{"formula": "CsTlIn₂Cl₄", "sg": "P2/m", "xc": "PET-OMat-S (machine-learned potential)", "formation energy [eV/atom]": -1.29}
{"formula": "BaZn₂Pb₃S₆", "sg": "C2/m", "xc": "r²SCAN+SOC", "formation energy [eV/atom]": -0.83}
{"formula": "VWAl", "sg": "Cmcm", "xc": "PET-OMat-S (machine-learned potential)", "formation energy [eV/atom]": -0.11}
{"formula": "NaNCO", "sg": "Cmcm", "xc": "PBEsol+D3(BJ)", "remark": "doubtful: it includes the strain energy of another functional's geometry", "formation energy [eV/atom]": -0.21}
{"formula": "Sc₂SeTe", "sg": "R3̄m", "xc": "PET-OMat-S (machine-learned potential)", "formation energy [eV/atom]": -1.37}
{"formula": "MgPb3SnTe5", "sg": "R3m", "xc": "DFT (LDA)", "formation energy [eV/atom]": -0.42}
{"formula": "V₃Ru", "sg": "Cmcm", "xc": "PET-MAD-S 1.6 (machine-learned potential)", "formation energy [eV/atom]": -0.31}
{"formula": "AgTaW2Mo4", "sg": "P4/mmm", "xc": "hybrid DFT (HSE06)", "remark": "doubtful: it includes the strain energy of another functional's geometry", "formation energy [eV/atom]": 0.27}
{"formula": "PtZnSi", "sg": "P4/nmm", "xc": "MS2", "remark": "doubtful: it includes the strain energy of another functional's geometry", "formation energy [eV/atom]": -0.31}
{"formula": "PtPd2Al", "sg": "Fmmm", "xc": "rMS-RPBEl", "remark": "doubtful: it includes the strain energy of another functional's geometry", "formation energy [eV/atom]": -0.70}
{"formula": "Sr₆SSe₃Te₂", "sg": "C2/m", "xc": "r²SCAN+SOC", "formation energy [eV/atom]": -2.25}
{"formula": "AlInSi₂O₇", "sg": "C2", "xc": "DFT (LDA)", "remark": "doubtful: it includes the strain energy of another functional's geometry", "formation energy [eV/atom]": -2.94}
{"formula": "Cr₂MoMn", "sg": "R3̄m", "xc": "DFT (r2SCAN)", "remark": "doubtful", "formation energy [eV/atom]": 0.11}
{"formula": "K₂TiCl₂I₄", "sg": "C2/m", "xc": "r²SCAN+D3(BJ)-ATM", "formation energy [eV/atom]": -1.69}
{"formula": "Y₄O", "sg": "Pm3̄m", "xc": "MACE-MPA-0 (machine-learned potential)", "formation energy [eV/atom]": -1.14}
{"formula": "MgGa₄", "sg": "I4/m", "xc": "DFT (LDA)", "formation energy [eV/atom]": -0.01}